Simulation summary

According to r2SCAN meta-GGA, the rhodium arsenide RhAs2 in P2_1/c has a magnetic moment per atom of 0.00 μB per atom.
According to r2SCAN+rVV10, the copper gallium selenide CuGa5Se8 in P-42m has a magnetic moment per atom of 0.00 μB per atom.
According to r2SCAN meta-GGA, the niobium gallium carbide Nb4Ga2C in F-43m has a magnetic moment per atom of 0.00 μB per atom.
At the r2SCAN+rVV10 level, La3Ga5SnO14 in P321 shows a magnetic moment per atom of 0.00 μB per atom.